DFT results

At the DFT (LDA) level, Ruddlesden–Popper Sr₃Co₂O₅Cl₂ shows a mean density of states in a window of roughly ±0.4 eV centred on E_F of 0.577 states/eV per atom and a spin polarisation near the Fermi level of -64.00 %.
At the DFT-PBEsol level, Ti2CrMoAl12 (P4/mmm) (+0.75% uniaxial strain along [100]) shows a mean density of states in a window of roughly ±0.4 eV centred on E_F of 0.425 states/eV per atom, a spin polarisation near the Fermi level of 2.83 %, a maximum spin magnetic moment on a single atom of 1.704 μB, an energy relative to the unstrained structure of 0.352 meV atom⁻¹ and an axial stress under uniaxial loading (tensile positive) of 1.132 GPa.
According to DFT-PBE, ordered Hf₀.₅Ti₁.₅VN₃ (Pmm2, No. 25) has a mean density of states in a window of roughly ±0.4 eV centred on E_F of 0.559 states/eV per atom.
According to DFT (r2SCAN), BaAl₂Si₂ (Pnma, No. 62) (-2.25% equibiaxial strain in (001)) has a mean density of states in a window of roughly ±0.4 eV centred on E_F of 0.100 states/eV per atom.
At the PBEsol+SOC level, Ni2Ge (Pnma) (-1% biaxial strain in the (100) plane) shows a mean density of states in a window of roughly ±0.4 eV centred on E_F of 0.472 states/eV per atom.
According to MS2, MnPt₅Ni₆ (P4/mmm, No. 123) has a mean density of states in a window of roughly ±0.4 eV centred on E_F of 0.857 states/eV per atom, a spin polarisation near the Fermi level of -32.54 % and a maximum spin magnetic moment on a single atom of 3.591 μB.
At the vdW-DF level, Ru₅Ni₃Ge₄ (Pmm2, No. 25) shows a mean density of states in a window of roughly ±0.4 eV centred on E_F of 0.899 states/eV per atom.
At the PBE+D3(BJ) level, NbW₃S₈ (P-6m2, No. 187) (remark: doubtful: the average over energy may be far from the value at the Fermi level itself, and can even change the other way) shows a mean density of states in a window of roughly ±0.4 eV centred on E_F of 0.188 states/eV per atom.
According to DFT (r2SCAN), CoNi₃Si₈ (P4/mmm, No. 123) has a mean density of states in a window of roughly ±0.4 eV centred on E_F of 0.154 states/eV per atom.
At the DFT-PBE level, MoSb2 (Pnnm) (on the lattice of CrSb2) shows a mean density of states in a window of roughly ±0.4 eV centred on E_F of 0.799 states/eV per atom.
At the DFT-PBE level, ordered AuIn₁.₅Al₀.₅ (Cmmm, No. 65) (remark: doubtful) shows a mean density of states in a window of roughly ±0.4 eV centred on E_F of 0.297 states/eV per atom.
At the PBEsol+U level, TiIrO₄ (P2₁/c, No. 14) (ε_[001] = -1.5%, uniaxial) shows a mean density of states in a window of roughly ±0.4 eV centred on E_F of 0.372 states/eV per atom, an energy relative to the unstrained structure of 1.342 meV atom⁻¹ and an axial stress under uniaxial loading (tensile positive) of -2.571 GPa.
At the DFT-PBE level, Ta₃Co₈Al (C2/m, No. 12) shows a mean density of states in a window of roughly ±0.4 eV centred on E_F of 0.700 states/eV per atom.
At the PBE+D4 level, AuCuGa4 (Pmn21) (on the lattice of AuAgGa4) (remark: doubtful: the average over energy may be far from the value at the Fermi level itself, and can even change the other way) shows a mean density of states in a window of roughly ±0.4 eV centred on E_F of 0.344 states/eV per atom.
At the DFT (LDA) level, ordered HfRuAs₀.₅P₀.₅ (P-6, No. 174) ((0001) in-plane biaxial strain of +2%, no out-of-plane cell relaxation) shows a mean density of states in a window of roughly ±0.4 eV centred on E_F of 0.546 states/eV per atom, an energy relative to the unstrained structure of 18.67 meV atom⁻¹ and an avg. in-plane stress (+ = tension) of 9.711 GPa.
At the DFT-PBE level, Sn₈C₇Ge (P3m1, No. 156) (+1.6% equibiaxial strain in (0001)) shows a mean density of states in a window of roughly ±0.4 eV centred on E_F of 0.113 states/eV per atom.
At the DFT (LDA) level, C14 NbFe₂ (-4.5% equibiaxial strain in (0001)) (remark: doubtful) shows a mean density of states in a window of roughly ±0.4 eV centred on E_F of 1.264 states/eV per atom, a spin polarisation near the Fermi level of 8.19 % and a maximum spin magnetic moment on a single atom of 0.615 μB.
At the r2SCAN+D4 level, AlBN₂ (P3m1, No. 156) (under an applied pressure of 4.5 GPa) (remark: doubtful) shows a mean density of states in a window of roughly ±0.4 eV centred on E_F of 0.246 states/eV per atom.
At the DFT-PBE level, IrAl₅Cu (P-6m2, No. 187) (+1.5% equibiaxial strain in (0001)) shows a mean density of states in a window of roughly ±0.4 eV centred on E_F of 0.404 states/eV per atom and an avg. in-plane stress (+ = tension) of 1.998 GPa.
According to DFT-PBEsol, Sb₄P₃I₃ (Pm, No. 6) (under an applied pressure of 1 GPa) (remark: doubtful) has a mean density of states in a window of roughly ±0.4 eV centred on E_F of 0.255 states/eV per atom.
According to rev-vdW-DF2, GeSiCSn (P3m1, No. 156) has a mean density of states in a window of roughly ±0.4 eV centred on E_F of 0.294 states/eV per atom.
According to PBE+D3(BJ), GeSi₅C₅Sn (Pm, No. 6) (+2% equibiaxial strain in (001)) has a mean density of states in a window of roughly ±0.4 eV centred on E_F of 0.099 states/eV per atom, an energy relative to the unstrained structure of 10.12 meV atom⁻¹ and an avg. in-plane stress (+ = tension) of 6.486 GPa.
At the DFT-PBE level, IrIn₂ (Fddd, No. 70) (+1.6% equibiaxial strain in (010)) shows a mean density of states in a window of roughly ±0.4 eV centred on E_F of 0.558 states/eV per atom, an energy relative to the unstrained structure of 5.501 meV atom⁻¹ and an avg. in-plane stress (+ = tension) of 2.657 GPa.
At the rev-vdW-DF2 level, Ru₂TiAl₃ (Pmmm, No. 47) shows a mean density of states in a window of roughly ±0.4 eV centred on E_F of 0.585 states/eV per atom.